{"compound": "half-Heusler yttrium palladium bismuthide", "method": "PET-MAD-S 1.6 (machine-learned potential)", "volume [Å³ per atom]": 24.9}
{"compound": "MnNO2Sr", "space_group": "P4/mmm", "method": "PET-OMat-S (machine-learned potential)", "volume [Å³ per atom]": 12.2}
{"compound": "MoTaW6", "space_group": "R-3m", "method": "GGA-PBEsol", "volume [Å³ per atom]": 15.8}
{"compound": "Pb3GeS2Te2", "space_group": "P4/mmm", "method": "MACE-MPA-0 (machine-learned potential)", "volume [Å³ per atom]": 29.9}
{"compound": "Ga2IrPtSc4", "space_group": "R-3m", "system": "(0001) in-plane biaxial strain of +1.6%", "method": "PET-OMat-S (machine-learned potential)", "volume [Å³ per atom]": 18.6}
{"compound": "Cu2Ni", "space_group": "I4/mmm", "method": "SevenNet-0 (machine-learned potential)", "volume [Å³ per atom]": 11.4}
{"compound": "tin(IV) sulfide (SnS2)", "space_group": "P63/mmc", "method": "PBE+D3(BJ)", "remark": "doubtful", "volume [Å³ per atom]": 21.9}
{"compound": "AlC3Mo4", "space_group": "P63/mmc", "system": "uniaxially strained by -1.5% along [11-20]", "method": "r²SCAN", "volume [Å³ per atom]": 12.0}